compound & space group & system & theory & electron effective mass m* [m₀] \\
\hline
ordered Mg$_{0.5}$Zn$_{0.5}$SiO$_3$ & C2/c & shear strain of +0.75% between the [100] and [010] directions & PBE & 0.47 \\
PtHfS$_2$Se$_2$ & P2/m & - & r2SCAN+D3(BJ)-ATM & 0.42 \\
ordered Hf$_{0.25}$Ti$_{0.75}$O$_2$ & Pm & (001) in-plane biaxial strain of +2%, no out-of-plane cell relaxation & SCAN & 1.21 \\
In2Al5AsSb4P2 & Cm & -1% uniaxial strain along [100] & PBEsol & 0.11 \\